Computed values

- Ag2ZnIn (I-4m2): PBEsol elastic stiffness c13 81.20 GPa, elastic stiffness c33 120.8 GPa, elastic stiffness c44 25.67 GPa, direction-averaged Drude plasma frequency 7.294 eV, ωp (basal plane) 7.775 eV, unscreened plasma frequency along c 6.223 eV
- rhombohedral NaLaTi2O6 (R3, #146): HSE06 elastic stiffness c13 65.06 GPa, elastic stiffness c33 228.6 GPa, elastic stiffness c44 33.62 GPa, Hill-averaged Poisson ratio 0.319, longitudinal sound speed in the polycrystalline material 6.630 km/s, polycrystalline transverse sound velocity 3.419 km/s